antipolar Pbca Hf₀.₅Zr₀.₅O₂ co-doped with 6.25% Ga and 6.25% Sc on the cation sublattice and charge-compensated by 3.12% vacancies on the O sublattice, relaxed lattice parameters and positions (zero stress), one Hf₁₄Zr₁₄Ga₂Sc₂O₆₂ SQS, no configurational averaging by r2SCAN+rVV10 (remark: not checked against measurements) -> calculated band gap (counting any defect levels) 4.08 eV
tetragonal HfO₂ (P42/nmc) whose O sites are 1.56% vacant, uncompensated, in-plane lattice fixed to that of the (001)-oriented polar phase under 0% biaxial strain, own lowest-energy orientation, Hf₃₂O₆₃ supercell by DFT-PBEsol (remark: not checked against measurements) -> calculated band gap (counting any defect levels) 1.63 eV
Si-doped rutile TiO₂ (1 Si replacing Ti in 8 formula units), P-1 phase under (101) epitaxial strain to match IrO₂ by DFT (LDA) (remark: not checked against measurements) -> calculated band gap 1.84 eV
wurtzite GaN with Mg on 4.17% of the cation sites and O on 4.17% of the anion sites, 0 GPa, one Ga₄₆Mg₂N₄₆O₂ quasirandom supercell, spatially uniform +P to −P switching through P6_3/mmc by HSE06 on r2SCAN+rVV10 geometries -> calculated band gap (at the transition state) 2.73 eV
Mg-Zr co-doped wurtzite GaN with 12.5% Mg and 12.5% Zr on the cation sites, relaxed lattice parameters and positions (zero stress), one Ga₃₆Mg₆Zr₆N₄₈ SQS, no configurational averaging by r2SCAN+rVV10 (remark: the same calculation in HSE06 missed its lab check) -> calculated band gap (counting any defect levels) 2.06 eV
bulk tetragonal (P4mm) BaTiO3, stress-free by HSE06 on r2SCAN+rVV10 geometries (remark: not checked against measurements) -> calculated band gap 3.33 eV
antipolar orthorhombic (Pbca) Hf0.5Zr0.5O2 with Sc on 6.25% of the cation sites and compensating vacancies on 1.56% of the O sites, clamped to the polar phase's (001) plane at -2% biaxial strain, in its own lowest orientation, one quasi-random Hf15Zr15Sc2O63 cell by DFT (LDA) (remark: not checked against measurements) -> calculated band gap (counting any defect levels) 3.56 eV
wurtzite AlN, stress-free, uniform polarization reversal through the layered hexagonal structure by HSE06 on r2SCAN+rVV10 geometries -> calculated band gap (at the transition state) 4.67 eV
HfO₂ (polar orthorhombic Pca2₁) doped with Sr on 3.12% of the cation sublattice and charge-balanced by vacancies on 1.56% of O sites, Hf₃₁SrO₆₃ SQS (one configuration), (111) film strained biaxially by 0%, collective polarization reversal, anions crossing the cation planes, Pbcm-mediated by HSE06 on r2SCAN+rVV10 geometries -> calculated band gap (at the transition state) 5.02 eV
ZrO₂:Ce (Pca2₁, Ce on 6.25% of cation sites), epitaxially strained to the (001) plane of the polar phase at 0% biaxial strain, in its own lowest-energy orientation, single Zr₃₀Ce₂O₆₄ SQS by HSE06 on r2SCAN+rVV10 geometries (remark: not checked against measurements) -> calculated band gap (counting any defect levels) 3.97 eV
ZrO₂:Si (Pca2₁, Si on 6.25% of cation sites), epitaxially strained to the (001) plane of the polar phase at -2% biaxial strain, in its own lowest-energy orientation, single Zr₃₀Si₂O₆₄ SQS by HSE06 on r2SCAN+rVV10 geometries (remark: not checked against measurements) -> calculated band gap (counting any defect levels) 5.45 eV
wurtzite AlN doped with 8.33% Sc on the cation sites, -3% biaxially strained (0001) film, disorder represented by a single Al₄₄Sc₄N₄₈ SQS, concerted polarization flip through the flat-layered hexagonal structure by HSE06 on r2SCAN+rVV10 geometries -> calculated band gap (at the transition state) 3.98 eV
Be-alloyed rock-salt MgO containing 6 Be in place of Mg per 16 formula units, lowest-energy configuration found, zero stress, space group P1 by r2SCAN+rVV10 (remark: not checked against measurements; the rock-salt cell is probably only metastable; the rock-salt cell is far from its ideal form) -> calculated band gap 4.56 eV
perovskite SrTiO3 with 7 Hf for Ti in 8 formula units, one quasi-random cell, stress-free, space group P-1 by DFT-PBEsol (remark: not checked against measurements) -> calculated band gap 3.17 eV
polar orthorhombic (Pca21) HfO2 with Ce on 12.5% of the cation sites, (111) film at -2% biaxial strain, one quasi-random Hf28Ce4O64 cell by DFT-PBEsol (remark: not checked against measurements) -> calculated band gap (counting any defect levels) 2.10 eV
beryllium- and oxygen-doped cubic rocksalt AlN (4.17% of cation sites and 4.17% of anion sites, respectively), relaxed lattice parameters and positions (zero stress), one Al₄₆Be₂N₄₆O₂ SQS, no configurational averaging by DFT-PBEsol (remark: the same calculation in HSE06 missed its lab check) -> calculated band gap (counting any defect levels) 4.54 eV